A Ta atom (in Cl3H2NTa; bonded to N and 3 Cl, and to N of the surface) of the adsorbed product of the step N-TaCl4* + NH2 → N-TaCl3(NH2)* + Cl (earlier: TaCl5 binds at N-H and loses Cl as HCl) on θ-TaN(0001), with a full layer of NH in the places of the next N (adsorbed at a surface density of 1.12 × 10¹⁴ per cm²) was studied in RPBE ΔSCF on r²SCAN+rVV10 geometries (remark: its lab check passed, but had no case like this; an idealized termination; the slab is probably too thin, so it may be 0.4 eV off; the product may have lower forms; less sure for a transition metal in a compound), where its Ta 4f7/2 chemical shift referenced to the substrate's own Ta 4f7/2 line equals 1.02 eV.